Simulation summary

B4C [Cm], F on C's site, on the 2a site with 4 B neighbours at a mean 1.56 Å; DD-RSH-CAM (remark: a further charge may be stable); q_max (stable charge states) 1 e; lowest charge state that is stable -1 e
bare Mo(110), F atom (bonded to Mo; one of 2 alike) of intact adsorbed MoF6, coverage 0.89 per nm²; r2SCAN ΔSCF on r2SCAN+rVV10 geometries (remark: its lab check passed, but had no case like this; at best metastable, as a reacted form is lower; a charge-transfer final state, so the main line may lie higher); F 1s core-level binding energy relative to E_F (calibrated against one experimental peak) 683.88 eV
melt-quenched amorphous InGaZnO4 (quench rate 270 K/ps), Ga atom (bonded to 4 O; 3.38 Å from the defect) at an O vacancy (charge 0; the missing O was bonded to 1 In, 1 Ga and 2 Zn; nearest metals In at 1.6 Å, Zn at 1.8 Å, Ga at 2.3 Å, Zn at 2.8 Å and Ga at 3.4 Å); DFT (r2SCAN) (remark: such values missed their lab check; a learned potential made the glass); ⁷¹Ga quadrupole coupling constant (C_Q) 18.4 MHz; electric field gradient asymmetry parameter 0.29
the gas-phase ion-pair formation e⁻ + TiF4(SMe2) → TiF3(SMe2)⁺ + F⁻ + e⁻; r2SCAN-D4//ωB97X-D3(BJ) (remark: not checked against measurements); thermodynamic energy threshold E_thr at 0 K 9.09 eV